{"compound": "ordered Hg0.5Zn0.5Se", "space_group": "I-42d", "method": "GGA-PBEsol", "V/N [Å³/atom]": 25}
{"compound": "HgZn3SeS3", "space_group": "Pmm2", "method": "HSE", "V/N [Å³/atom]": 22}
{"compound": "calcium cadmium zinc telluride (CaCd2Zn2Te5)", "space_group": "R3m", "method": "r²SCAN", "remark": "without LO-TO splitting", "highest optical phonon frequency at Γ [1/cm]": 232}
{"compound": "strontium tin selenide (Sr2SnSe3)", "space_group": "P-3m1", "method": "GGA-PBEsol", "softest optical mode frequency at q = 0 (negative if unstable) [1/cm]": 50.12}
{"compound": "LiCa3Ru2Ga6 intermetallic", "space_group": "R3m", "method": "PET-OMat-S (machine-learned potential)", "polycrystalline transverse sound velocity [km s⁻¹]": 2.580, "Debye characteristic temperature from elastic data [K]": 322.2}
{"compound": "Ge3SSeTe4", "space_group": "P3m1", "method": "rev-vdW-DF2", "density of states N(E) averaged over approximately E_F ± 0.2 eV [states/eV per atom]": 0.661}
{"compound": "ordered Mg0.8Zn0.2O", "space_group": "I4/m", "method": "r²SCAN", "directionally averaged lattice thermal conductivity κ_L at 300 K [W m⁻¹ K⁻¹]": 19.87, "κ_L perpendicular to c at 300 K [W m⁻¹ K⁻¹]": 19.75, "c-axis κ_lat at 300 K [W m⁻¹ K⁻¹]": 20.11, "average lattice thermal conductivity of the isotopically pure crystal at 300 K [W m⁻¹ K⁻¹]": 20.55}
{"compound": "PbSnSSe", "space_group": "R3m", "system": "external pressure of 4.5 GPa", "method": "r²SCAN", "softest optical mode frequency at q = 0 (negative if unstable) [1/cm]": 58.90}
{"compound": "In4Ga2P3As3", "space_group": "P3m1", "system": "external pressure of 4 GPa", "method": "GW (G0W0@HSE06)", "theoretical lowest direct band-gap energy E_dir [eV]": 1.266}
{"compound": "ZnAlAsSe", "space_group": "R3m", "system": "-1.5% (0001) biaxial strain", "method": "PBEsol+D3", "V/N [Å³/atom]": 22}
{"compound": "NbAl3 intermetallic", "space_group": "P4/mmm", "method": "GGA-PBEsol", "single-crystal elastic constant C13 [GPa]": 46.98, "single-crystal elastic constant C33 [GPa]": 204.8, "single-crystal elastic constant C44 [GPa]": 35.07, "polycrystalline Poisson's ratio ν (Hill average)": 0.346, "longitudinal acoustic velocity (polycrystalline average) [km s⁻¹]": 6.038, "polycrystalline transverse sound velocity [km s⁻¹]": 2.927}
{"compound": "Rb2Li2SSe", "space_group": "P4mm", "method": "MGGAC", "theoretical energy band gap [eV]": 4.1}
{"compound": "ordered Ba0.5Ca0.5AgP", "space_group": "P-3m1", "method": "r²SCAN", "remark": "doubtful: the gap is so narrow that the bands may be inverted", "electron effective mass [m_e]": 0.61}
{"compound": "Hf2GeSiO8", "space_group": "C2/m", "method": "r²SCAN", "ε(0)": 22}
{"compound": "Sr2HgO2Br2", "space_group": "C2/m", "method": "LDA", "remark": "doubtful", "hole effective mass (harmonic mean over directions) [m_e]": 2.414}
{"compound": "SrNiSiN", "space_group": "P4/nmm", "method": "GGA-PBEsol", "remark": "without LO-TO splitting", "highest optical phonon frequency at Γ [1/cm]": 913}